Computed values

1. Sc4InSiC2 [P-6m2]: r2SCAN crystallographic density Dx 4.118 g cm⁻³, mean nearest-neighbour distance 2.480 Å, lattice parameter a 3.324 Å, unit-cell parameter c 14.61 Å, mean distance between the silicon site and the 12 closest atoms 3.123 Å
2. PbS2 [No. 140]: r2SCAN crystallographic density Dx 6.309 g cm⁻³, mean nearest-neighbour distance 2.413 Å, lattice parameter a 6.151 Å, unit-cell parameter c 7.549 Å, mean distance between the S site and its first-shell neighbors 2.070 Å
3. Ga4C3 [No. 166]: r2SCAN crystallographic density Dx 6.060 g cm⁻³, mean nearest-neighbour distance 2.008 Å, lattice parameter a 3.371 Å, unit-cell parameter c 26.30 Å, mean distance between the Ga site and its first-shell neighbors 2.067 Å
4. LaRu2In2B [No. 123]: r2SCAN crystallographic density Dx 8.594 g cm⁻³, mean nearest-neighbour distance 2.478 Å, lattice parameter a 4.307 Å, unit-cell parameter c 6.058 Å, mean distance between the indium site and the 6 closest atoms 2.802 Å